First-principles data

Compound & System & Theory & Remark & Distance from the attacked P to the double bond's O [angstrom] & Distance from the molecule-derived attacking H to the attacked P site [angstrom] & r(attacking H···transferred H) [angstrom] & Length from the double bond's O to the transferred H [angstrom] \\
\hline
glassy phosphosilicate network of composition Si32P4O74 with 0.125 P atoms per Si & reaction P=O + H2 → P(H)-OH of one molecule with one P=O bond, at one 1.45 Å bond picked as typical, with the attacked P bonded to O at 1.45, O at 1.55, O at 1.58 and O at 1.58 Å, and the double bond's O to 1 P, in the product & r2SCAN+rVV10 & the glass is a bond-switching model & 1.59 & 1.42 & 2.08 & 0.98 \\